BeGa2O4 [P21/m] | DFT-LDA | E_f -2.4 eV/atom
monoclinic AlGaO3 [C2/m] | DFT (PBEsol) | E_f -2.5 eV/atom
orthorhombic AuCuAl4 [Cmme] | DFT (PBE) | E_f -0.2 eV/atom
monoclinic TeSe11 [C2] | PBE+D3(BJ) | E_f 0.0 eV/atom
Fe2Ni2AuCu [Pm] | DFT (PBE) | E_f 0.1 eV/atom
monoclinic In5Al3Te8 [C2] | PET-OMat-S (machine-learned potential) | E_f -0.3 eV/atom
orthorhombic Ta2WCN2 [Amm2] | DFT (PBEsol) (remark: doubtful: it includes the strain energy of another functional's geometry) | E_f -0.8 eV/atom
MoVS2Se2 [P-6m2] | DFT-LDA (remark: doubtful: it includes the strain energy of another functional's geometry) | E_f -0.9 eV/atom
monoclinic In3GaN3As [Pm] | WC | E_f 0.0 eV/atom
hexagonal Ni2P [P-62m] | DFT (PBEsol) | E_f -0.6 eV/atom; vs observed: formation enthalpy = -184.9 kJ/mol (hexagonal, 298 K)
monoclinic Sc6Al3InN10 [Pm] | PET-MAD-S 1.6 (machine-learned potential) | E_f -1.7 eV/atom
W2Ni3Si [P63/mmc] | DFT (PBE) | E_f -0.3 eV/atom
orthorhombic NiGe [Pnma] | SevenNet-l3i5 (machine-learned potential) | E_f -0.3 eV/atom
orthorhombic LaNiC2 [Amm2] | vdW-DF-cx (remark: doubtful: it includes the strain energy of another functional's geometry) | E_f -0.3 eV/atom
monoclinic Pd4SnPbGe2 [Cc] | DFT-LDA | E_f -0.5 eV/atom
HfTaS2Te2 [P2/m] | MACE-MPA-0 (machine-learned potential) (remark: doubtful: it includes the strain energy of another functional's geometry) | E_f -0.9 eV/atom
tetragonal GeSiO4 [I4_1md] | DFT (PBEsol) | E_f -2.3 eV/atom
orthorhombic AlIn5Ga2N6As2 [Imm2] | PET-OMat-S (machine-learned potential) | E_f -0.1 eV/atom
trigonal Mg2Cd4SSe5 [P3m1] | PBE+D3(BJ) (remark: doubtful: it includes the strain energy of another functional's geometry) | E_f -0.8 eV/atom
2H-SnS2 [P-3m1] | DFT-LDA (remark: doubtful: it includes the strain energy of another functional's geometry) | E_f -0.5 eV/atom; vs observed: formation enthalpy = -153.6 kJ/mol (berndtite, 298 K)
hexagonal La2Zn6Pb3Si [P-6m2] | revTPSS (remark: doubtful: it includes the strain energy of another functional's geometry) | E_f 0.0 eV/atom
rhombohedral Sn3Si4 [R3m] | DFT (PBE) | E_f 0.2 eV/atom
normal spinel MgIn2S4 | DFT-LDA | E_f -0.9 eV/atom
triclinic Na7LiB4O10 [P1] | MACE-MPA-0 (machine-learned potential) | E_f -2.2 eV/atom